DFT-r2SCAN gives SrInAlTe4 [P4/nbm] a density of 4.90 g/cm³, an energy above competing phases of -5 meV/atom and a cohesive energy of 3.38 eV/atom.

r2SCAN+U+rVV10 gives orthorhombic CrVO4 [Cmcm] a density of 4.07 g/cm³ and an energy above competing phases of -19 meV/atom.

r2SCAN+rVV10 gives Cs2Cd3Te4 [Ibam, No. 72] a density of 5.42 g/cm³, an energy above competing phases of -35 meV/atom and a cohesive energy of 2.60 eV/atom. Experiment gives Cs2Cd3Te4 (phase not stated) a density of 5.54 g/cm³.

DFT-r2SCAN predicts that CeCu2Zn3 [P6/mmm, No. 191] has a density of 7.83 g/cm³, an energy above competing phases of -38 meV/atom, a cohesive energy of 2.99 eV/atom and a states at Fermi level of 0.62 per eV per atom.